{"compound": "Mo6LiCl13", "space_group": "P-1, no. 2", "method": "r2SCAN+U", "mh* at 4° from [011] [m0]": 12, "mh* at 23° from [1−11] [m0]": 38}
{"compound": "Au2RhY", "space_group": "I4/mmm, no. 139", "method": "r²SCAN", "average volume of yttrium atoms by Bader partitioning [Å³]": 13.2, "average volume of rhodium atoms by Bader partitioning [Å³]": 19.0, "average volume of gold atoms by Bader partitioning [Å³]": 20.2}
{"compound": "LaAs2", "space_group": "Cc, no. 9", "method": "r2SCAN shifted to the HSE06 gap", "index of refraction along b at a wavelength of 589 nm": 4.65, "refractive index (589 nm, nearly ⊥ bc plane)": 5.02, "refractive index at 5° from [001] at a wavelength of 589 nm": 5.17}
{"compound": "Pt5CrSb", "space_group": "P4/mmm, no. 123", "method": "r²SCAN", "electron occupation of the 5p subshell per antimony atom": 3.2, "EF-referenced center of mass of the occupied Sb 5p partial DOS [eV]": -4.82}
{"compound": "Ag2Sr2Ge", "space_group": "C2/m, no. 12", "method": "r²SCAN", "formation enthalpy [eV/atom]": -0.38}
{"compound": "C4H7ClN2Na2O4S", "space_group": "Imma, no. 74", "method": "r2SCAN+rVV10", "effective mass of holes in the a direction [m0]": 1.4, "mh* along c [m0]": 6.7}
{"compound": "PtPdCa2", "space_group": "Fm-3m, no. 225", "method": "r²SCAN", "formation enthalpy [eV/atom]": -0.82}
{"compound": "CuTi6C4", "space_group": "Cmcm, no. 63", "method": "r²SCAN", "closest Ti–C contact distance [Å]": 2.08, "closest Ti–Cu contact distance [Å]": 2.48}
{"compound": "VNb3AgS8", "space_group": "R3m, no. 160", "method": "HSE06", "computed E_gap [eV]": 0.00}
{"compound": "MgVSiO5", "space_group": "P1", "method": "r2SCAN+U", "electron occupation of the 3d subshell per vanadium atom": 2.9, "centre of gravity of the occupied V 3d states with respect to the top of the valence band [eV]": -3.60, "electron occupation of the 3p subshell per silicon atom": 0.9, "centre of gravity of the occupied Si 3p states with respect to the top of the valence band [eV]": -5.52, "electron occupation of the 2p subshell per oxygen atom": 5.1, "centre of gravity of the occupied O 2p states with respect to the top of the valence band [eV]": -3.93}
{"compound": "CuCa2Sr3", "space_group": "Immm, no. 71", "method": "r²SCAN", "Sr 4d projected DOS at the Fermi level (states/eV per Sr atom)": 0.73, "Ca 3d projected DOS at the Fermi level (states/eV per Ca atom)": 0.69, "Cu 3d projected DOS at the Fermi level (states/eV per Cu atom)": 0.026}
{"compound": "V7As4", "space_group": "C2/m, no. 12", "method": "r²SCAN", "density of states at the Fermi level [per eV per atom]": 0.65}
{"compound": "TlNa2SbCl6", "space_group": "R3, no. 146", "method": "r2SCAN+rVV10", "elastic constant C11 [GPa]": 26.8, "elastic constant C12 [GPa]": 19.7, "elastic constant C13 [GPa]": 16.5, "elastic constant C33 [GPa]": 24.9, "elastic constant C44 [GPa]": 8.3, "elastic constant C14 [GPa]": -1.1}
{"compound": "LaScGe", "space_group": "P4/nmm", "method": "r²SCAN", "absolute value of the nuclear quadrupole coupling constant of scandium [MHz]": 2.00, "highest pure quadrupole resonance frequency of scandium [MHz]": 0.429, "zz component of the Ge electric-field-gradient tensor in its principal axis system [×10²¹ V/m²]": 0.97, "ηQ(Ge)": 0.00, "absolute value of the nuclear quadrupole coupling constant of germanium [MHz]": 4.61, "highest pure quadrupole resonance frequency of germanium [MHz]": 0.768}
{"compound": "Cu2Pt2Y", "space_group": "I4/mmm, no. 139", "method": "r²SCAN", "imaginary part of the dielectric constant due to interband transitions at 0.5 eV": 47, "imaginary part of the dielectric constant due to interband transitions at 0.75 eV": 46, "imaginary part of the dielectric constant due to interband transitions at 1 eV": 25, "imaginary part of the dielectric constant due to interband transitions at 1.25 eV": 17, "imaginary part of the dielectric constant due to interband transitions at 1.5 eV": 18, "imaginary part of the dielectric constant due to interband transitions at 2 eV": 19}
{"compound": "PtRhSr6", "space_group": "Amm2, no. 38", "method": "r2SCAN+rVV10", "formation enthalpy [eV/atom]": -0.33}